Calculated properties

| crystal | space group | system | theory | remark | formation enthalpy [eV/atom] |
|---|---|---|---|---|---|
| Ni4GeSi | Pmn21 | - | DFT-PBEsol | - | -0.49 |
| InGaSe2 | P-3m1 | sheet, 1 layer | r²SCAN+D3(BJ) | doubtful: it includes the strain energy of another functional's geometry | -0.60 |
| GaBAl2As2Sb2 | Cm | - | rVV10 | doubtful: it includes the strain energy of another functional's geometry | -0.04 |
| Ta2NbN3 | P-6 | - | DFT-PBEsol | doubtful: it includes the strain energy of another functional's geometry | -1.36 |
| Ru2PtNi | Cm | - | MACE-MPA-0 (machine-learned potential) | - | 0.06 |
| InSbTe3 | R3m | isolated sheet, 1-layer slab | optB88-vdW | - | -0.17 |
| Li6Sb2SeS5 | P1 | - | PET-OMat-S (machine-learned potential) | - | -0.92 |
| WSiC2 | P3m1 | - | rVV10 | doubtful: it includes the strain energy of another functional's geometry | 0.20 |
| YInScAlN4 | Cm | - | PET-OMat-S (machine-learned potential) | - | -1.06 |
| SiAl2 | P-3m1 | - | DFT-r2SCAN | doubtful: it includes the strain energy of another functional's geometry | 0.21 |
| Mo3Se2S4 | P1 | - | PET-MAD-S 1.6+D3(BJ) (machine-learned potential) | - | -0.97 |
| TaNb5S4O4 | Pm | - | DFT-PBEsol | - | -1.65 |
| rammelsbergite (NiAs2) | Pnnm | - | PET-OMat-S (machine-learned potential) | - | -0.26 |
| ScGaO3 | R-3 | - | DFT-r2SCAN | doubtful: it includes the strain energy of another functional's geometry | -2.91 |
| La3AgSiS7 | P63 | - | SCAN | - | -1.88 |
| TiRu2IrO8 | P2/m | - | TPSS | doubtful: it includes the strain energy of another functional's geometry | -1.43 |